* 4H-SiC, Al_{C} center, 4H, Al displaced from the h C lattice site like an interstitial adjacent to a vacancy, +3 charge state, 2 unpaired electrons, no free-carrier scattering, defect density 1×10²⁰ /cm³, directional average: HSE06 (partly with r²SCAN force constants) + T-matrix and Boltzmann transport (remark: the same calculation in r2SCAN missed its lab check on dopants that give free carriers; the defect's scattering is probably a little low; leaves out scattering by the defect's spin or reorientation; from a small supercell, whose images affect the defect strongly) lattice thermal conductivity (T = 300 K, boundary mean free path Λb = 20 nm) 21.8 W/(m·K), lattice thermal conductivity (T = 300 K, boundary mean free path Λb = 100 nm) 41.4 W/(m·K), lattice thermal conductivity (T = 300 K, boundary mean free path Λb = 1000 nm) 70.8 W/(m·K)